| formula | case | method | remark | result |
|---|---|---|---|---|
| PtSe2-supported SnSSe layer (Se-Sn-S bottom to top) under the AbC AbC → AbC BcA sliding transition | sites lettered from the bottom, anions in capitals, strained to a common lattice | DFT-LDA | not checked against measurements | peak interlayer shear stress (out of AbC BcA stacking) 624 MPa |
| a bilayer of HfSSe (Se-Hf-S from the bottom) on HfS2 sliding from AbC AcB to AbC BaC stacking | sites lettered from the bottom, anions in capitals, strained to a common lattice | DFT-LDA | not checked against measurements | max. interlayer shear stress τ_max leaving AbC AcB stacking order 281 MPa |
| R-stacked bilayer WS2 sliding from the AbA BcB to the AbA CaC configuration | at -2% biaxial strain, sites lettered from the bottom, anions in capitals | optB86b-vdW | not checked against measurements | peak interlayer shear stress τ_max 451 MPa |